* InGaSSe, sheet, two layers, turned 180°, Se over In: HSE06+D3(BJ) (remark: doubtful) ionization potential (IP) 6.66 eV
* orthorhombic Ni2Pt3CoFe2 (space group Pmm2): GGA-PBEsol magnetic moment per atom 1.31 μ_B/atom